{"formula": "CaZn2AlSi", "sg": "Imm2", "case": "(010) surface, 12.3 Å film", "xc": "LDA", "work function [eV]": 3.92}
{"formula": "ScAg8Zn2", "case": "(110) film, about 8 Å thick (on the ordered crystal's own axes), with Cd for the outermost Ag", "xc": "rev-vdW-DF2", "work function [eV]": 4.35}
{"formula": "TaPd5Al4", "sg": "P4/mmm", "case": "(110) surface, 8.4 Å film", "xc": "r2SCAN", "work function [eV]": 4.71}
{"formula": "TiCo(001)", "sg": "Cmcm", "case": "t_film = 7.9 Å", "xc": "vdW-DF3-opt1", "work function [eV]": 4.51}
{"formula": "SrAuAs(11-20)", "sg": "P6_3/mmc", "case": "t_film = 6.7 Å", "xc": "TM", "remark": "doubtful", "work function [eV]": 3.95}
{"formula": "Fe3Pt2Pd(001)", "sg": "P2/m", "case": "t_film = 6.5 Å", "xc": "mTASK", "work function [eV]": 4.26}
{"formula": "NbPt8(001)", "sg": "I4/mmm", "case": "t_film = 7.8 Å", "xc": "PBEsol", "work function [eV]": 5.35}
{"formula": "NbRhNi", "sg": "Amm2", "case": "(100) surface, 17.3 Å film", "xc": "PBEsol", "work function [eV]": 4.54}
{"formula": "LaZrPd2Sb2", "case": "(11-20) surface slab, around 9 Å in thickness, indices relative to the ordered structure's axes, outermost La exchanged for Gd", "xc": "HSE12", "remark": "doubtful: this k-mesh is coarse for a metal", "work function [eV]": 4.08}
{"formula": "Li2ZnSi(0001)", "sg": "P6_3/mmc", "case": "t_film = 16.3 Å", "xc": "r²SCAN+D3(BJ)", "remark": "doubtful", "work function [eV]": 2.22}
{"formula": "Ca3Mg2Ag", "sg": "P4/mmm", "case": "(110) surface, 7.9 Å film", "xc": "MGGAC", "work function [eV]": 2.88}
{"formula": "ZrPd2Zn2", "case": "(100) film, about 11 Å thick (on the ordered crystal's own axes), with Pt for the outermost Pd", "xc": "r2SCAN", "work function [eV]": 4.67}